Computed values

We ran binary-encounter-Bethe (BEB) theory on Hartree-Fock orbitals with an ωB97M-V threshold on gaseous Si(SiH3)F (name: fluoro(silyl)silicon) (remark: not checked against measurements) and found that its Maxwellian electron-impact ionization rate coefficient at T_e = 2 eV is 4.8e-16 m³/s, its Maxwellian electron-impact ionization rate coefficient at T_e = 3 eV is 3e-15 m³/s, its Maxwellian electron-impact ionization rate coefficient at T_e = 5 eV is 1.6e-14 m³/s and its Maxwellian electron-impact ionization rate coefficient at T_e = 10 eV is 7e-14 m³/s. When gaseous AlMe3(C2H4) (name: (ethylene)trimethylaluminium) is calculated with binary-encounter-Bethe (BEB) theory on Hartree-Fock orbitals with an ωB97M-V threshold (remark: not checked against measurements), the Maxwellian electron-impact ionization rate coefficient at T_e = 2 eV is 5.3e-16 m³/s, the Maxwellian electron-impact ionization rate coefficient at T_e = 3 eV is 4e-15 m³/s, the Maxwellian electron-impact ionization rate coefficient at T_e = 5 eV is 2.5e-14 m³/s and the Maxwellian electron-impact ionization rate coefficient at T_e = 10 eV is 1.3e-13 m³/s. When gaseous HfEtCl2 (name: dichloro(ethyl)hafnium) is calculated with binary-encounter-Bethe (BEB) theory on Hartree-Fock orbitals with an ωB97M-V threshold (remark: not checked against measurements; Hartree-Fock's electronic state may differ from DFT's), the Maxwellian electron-impact ionization rate coefficient at T_e = 2 eV is 5.6e-16 m³/s, the Maxwellian electron-impact ionization rate coefficient at T_e = 3 eV is 3.8e-15 m³/s, the Maxwellian electron-impact ionization rate coefficient at T_e = 5 eV is 2.3e-14 m³/s and the Maxwellian electron-impact ionization rate coefficient at T_e = 10 eV is 1.2e-13 m³/s. We ran binary-encounter-Bethe (BEB) theory on Hartree-Fock orbitals with an ωB97M-V threshold on gaseous MnI(CO)3 (name: tricarbonyliodomanganese) (remark: not checked against measurements; its ionization threshold is unsure; Hartree-Fock's electronic state may differ from DFT's; a ground state's spin is unsure) and found that its Maxwellian electron-impact ionization rate coefficient at T_e = 2 eV is 7.4e-16 m³/s, its Maxwellian electron-impact ionization rate coefficient at T_e = 3 eV is 4.7e-15 m³/s, its Maxwellian electron-impact ionization rate coefficient at T_e = 5 eV is 2.4e-14 m³/s and its Maxwellian electron-impact ionization rate coefficient at T_e = 10 eV is 1.1e-13 m³/s. We ran binary-encounter-Bethe (BEB) theory on Hartree-Fock orbitals with an ωB97M-V threshold on gaseous WCp2 (name: bis(cyclopentadienyl)tungsten) (remark: not checked against measurements; Hartree-Fock's electronic state may differ from DFT's) and found that its Maxwellian electron-impact ionization rate coefficient at T_e = 2 eV is 2.4e-15 m³/s, its Maxwellian electron-impact ionization rate coefficient at T_e = 3 eV is 1.2e-14 m³/s, its Maxwellian electron-impact ionization rate coefficient at T_e = 5 eV is 5.5e-14 m³/s and its Maxwellian electron-impact ionization rate coefficient at T_e = 10 eV is 2.3e-13 m³/s. When gaseous SeCl(OMe) (name: chloro(methoxo)selenium) is calculated with binary-encounter-Bethe (BEB) theory on Hartree-Fock orbitals with an ωB97M-V threshold (remark: not checked against measurements), the Maxwellian electron-impact ionization rate coefficient at T_e = 2 eV is 3.4e-16 m³/s, the Maxwellian electron-impact ionization rate coefficient at T_e = 3 eV is 2.4e-15 m³/s, the Maxwellian electron-impact ionization rate coefficient at T_e = 5 eV is 1.5e-14 m³/s and the Maxwellian electron-impact ionization rate coefficient at T_e = 10 eV is 7.6e-14 m³/s. We ran binary-encounter-Bethe (BEB) theory on Hartree-Fock orbitals with an ωB97M-V threshold on gaseous MnS (name: manganese monosulfide) (remark: not checked against measurements; its ionization threshold is unsure; Hartree-Fock's electronic state may differ from DFT's) and found that its Maxwellian electron-impact ionization rate coefficient at T_e = 2 eV is 8.9e-16 m³/s, its Maxwellian electron-impact ionization rate coefficient at T_e = 3 eV is 5e-15 m³/s, its Maxwellian electron-impact ionization rate coefficient at T_e = 5 eV is 2.3e-14 m³/s and its Maxwellian electron-impact ionization rate coefficient at T_e = 10 eV is 8.4e-14 m³/s. When gaseous MoH2F3 (name: trifluorodihydridomolybdenum) is calculated with binary-encounter-Bethe (BEB) theory on Hartree-Fock orbitals with an ωB97M-V threshold (remark: not checked against measurements; Hartree-Fock's electronic state may differ from DFT's), the Maxwellian electron-impact ionization rate coefficient at T_e = 2 eV is 7.3e-17 m³/s, the Maxwellian electron-impact ionization rate coefficient at T_e = 3 eV is 6.6e-16 m³/s, the Maxwellian electron-impact ionization rate coefficient at T_e = 5 eV is 5.3e-15 m³/s and the Maxwellian electron-impact ionization rate coefficient at T_e = 10 eV is 3.6e-14 m³/s. When gaseous TaO2(OH) (name: hydroxodioxotantalum) is calculated with binary-encounter-Bethe (BEB) theory on Hartree-Fock orbitals with an ωB97M-V threshold (remark: not checked against measurements; Hartree-Fock's electronic state may differ from DFT's), the Maxwellian electron-impact ionization rate coefficient at T_e = 2 eV is 1.2e-16 m³/s, the Maxwellian electron-impact ionization rate coefficient at T_e = 3 eV is 1.2e-15 m³/s, the Maxwellian electron-impact ionization rate coefficient at T_e = 5 eV is 8.8e-15 m³/s and the Maxwellian electron-impact ionization rate coefficient at T_e = 10 eV is 5.1e-14 m³/s. We ran binary-encounter-Bethe (BEB) theory on Hartree-Fock orbitals with an ωB97M-V threshold on gaseous isoprene (name: 2-methyl-1,3-butadiene) (remark: not checked against measurements) and found that its Maxwellian electron-impact ionization rate coefficient at T_e = 2 eV is 3.7e-16 m³/s, its Maxwellian electron-impact ionization rate coefficient at T_e = 3 eV is 2.6e-15 m³/s, its Maxwellian electron-impact ionization rate coefficient at T_e = 5 eV is 1.6e-14 m³/s and its Maxwellian electron-impact ionization rate coefficient at T_e = 10 eV is 8.2e-14 m³/s. We ran binary-encounter-Bethe (BEB) theory on Hartree-Fock orbitals with an ωB97M-V threshold on gaseous Me2SO (name: dimethyl sulfoxide) (remark: not checked against measurements) and found that its Maxwellian electron-impact ionization rate coefficient at T_e = 2 eV is 2.4e-16 m³/s, its Maxwellian electron-impact ionization rate coefficient at T_e = 3 eV is 1.8e-15 m³/s, its Maxwellian electron-impact ionization rate coefficient at T_e = 5 eV is 1.2e-14 m³/s and its Maxwellian electron-impact ionization rate coefficient at T_e = 10 eV is 6.3e-14 m³/s. When gaseous SbO2Br (name: bromodioxoantimony) is calculated with binary-encounter-Bethe (BEB) theory on Hartree-Fock orbitals with an ωB97M-V threshold (remark: not checked against measurements), the Maxwellian electron-impact ionization rate coefficient at T_e = 2 eV is 1.3e-16 m³/s, the Maxwellian electron-impact ionization rate coefficient at T_e = 3 eV is 1.4e-15 m³/s, the Maxwellian electron-impact ionization rate coefficient at T_e = 5 eV is 1.1e-14 m³/s and the Maxwellian electron-impact ionization rate coefficient at T_e = 10 eV is 6.1e-14 m³/s. When gaseous InBr3(C2H4) (name: tribromo(ethylene)indium) is calculated with binary-encounter-Bethe (BEB) theory on Hartree-Fock orbitals with an ωB97M-V threshold (remark: not checked against measurements), the Maxwellian electron-impact ionization rate coefficient at T_e = 2 eV is 6.6e-16 m³/s, the Maxwellian electron-impact ionization rate coefficient at T_e = 3 eV is 5.4e-15 m³/s, the Maxwellian electron-impact ionization rate coefficient at T_e = 5 eV is 3.3e-14 m³/s and the Maxwellian electron-impact ionization rate coefficient at T_e = 10 eV is 1.6e-13 m³/s. When gaseous RhF (name: rhodium monofluoride) is calculated with binary-encounter-Bethe (BEB) theory on Hartree-Fock orbitals with an ωB97M-V threshold (remark: not checked against measurements; Hartree-Fock's electronic state may differ from DFT's), the Maxwellian electron-impact ionization rate coefficient at T_e = 2 eV is 1.6e-16 m³/s, the Maxwellian electron-impact ionization rate coefficient at T_e = 3 eV is 1.3e-15 m³/s, the Maxwellian electron-impact ionization rate coefficient at T_e = 5 eV is 8.5e-15 m³/s and the Maxwellian electron-impact ionization rate coefficient at T_e = 10 eV is 4.4e-14 m³/s. We ran binary-encounter-Bethe (BEB) theory on Hartree-Fock orbitals with an ωB97M-V threshold on gaseous PS2 (name: phosphorus disulfide) (remark: not checked against measurements; its ionization threshold is unsure) and found that its Maxwellian electron-impact ionization rate coefficient at T_e = 2 eV is 3.9e-16 m³/s, its Maxwellian electron-impact ionization rate coefficient at T_e = 3 eV is 3e-15 m³/s, its Maxwellian electron-impact ionization rate coefficient at T_e = 5 eV is 1.8e-14 m³/s and its Maxwellian electron-impact ionization rate coefficient at T_e = 10 eV is 8.3e-14 m³/s. We ran binary-encounter-Bethe (BEB) theory on Hartree-Fock orbitals with an ωB97M-V threshold on gaseous SiF2(NH3) (name: amminedifluorosilicon) (remark: not checked against measurements) and found that its Maxwellian electron-impact ionization rate coefficient at T_e = 2 eV is 3e-16 m³/s, its Maxwellian electron-impact ionization rate coefficient at T_e = 3 eV is 1.8e-15 m³/s, its Maxwellian electron-impact ionization rate coefficient at T_e = 5 eV is 9.8e-15 m³/s and its Maxwellian electron-impact ionization rate coefficient at T_e = 10 eV is 4.8e-14 m³/s.